[HISS] Sn on Ga's site with added H near the interface of amorphous SiO2 on amorphous InGaZnO4 (model 2), 3.9 angstroms inside the InGaZnO4 (amorphous) from interface 1 (remark: one site in one model; not checked against measurements): defect passivation energy, H2 molecule reference, mid-gap Fermi level of amorphous InGaZnO4 (negative = energy released) = -1.92 eV
[DFT (PBEsol)] rutile TiO2/SnO2 (110) superlattice, 1/1 cation-layer stacking, stress-free, Pm symmetry (remark: not checked against measurements): frequency of the lowest optical mode at Γ in the 24-atom cell without LO-TO splitting = 76 1/cm, maximum optical phonon frequency at Γ (24-atom cell, LO–TO splitting neglected) = 773 1/cm
[DD-r2SCAN] zinc-blende SiGe [F-43m], nearest-neighbor B_Si–V_Si pair, alloy with ordered site occupancies, energetically preferred defect structure taken separately for each charge (remark: the spin is unsure; not checked against measurements): acceptor ionization energy (0/-) = 0.36 eV, pressure coefficient of ε(0/-1) − E_V = -6 meV/GPa, d(E_C − E_T)/dp, 0/-1 level = -11 meV/GPa
[r2SCAN meta-GGA] one additional O atom incorporated in an amorphous TaC matrix, in one cell, at the highest saddle of the easiest endless path, with nearby atoms Ta 1.89, Ta 2.03, C 2.30 Å away, without zero-point energy (remark: not checked against measurements; the glass itself settled at a site, which makes this unsure; a most stable site has a host atom moved to another place, and a lower one may have been missed; for H in metallic glasses such barriers are mostly above the measured ones; a learned potential made the glass): activation energy for diffusion = 3.80 eV